Computed values

A Zn atom (bonded to 3 O; to 4 O without the defect; 3.29 Å from the defect) at interstitial H (charge -1; as H on metal; nearest metals In at 1.9 Å, In at 2.1 Å, Ga at 3.1 Å, Zn at 3.3 Å and Zn at 3.5 Å) in amorphous InGaZnO4 of low density (5.24 g/cm³) was studied in r²SCAN (remark: not checked against measurements; a learned potential made the glass; usually not the lowest form at this charge; without the cell's charged background, about 0.2 eV higher per unit of positive charge; with the core hole its sign may differ), where its initial-state Zn 1s binding-energy shift (relative to its element's mean in the defect-free film) equals 0.06 eV and its initial-state Zn 1s binding-energy shift (relative to the same atom without the defect) equals 0.17 eV.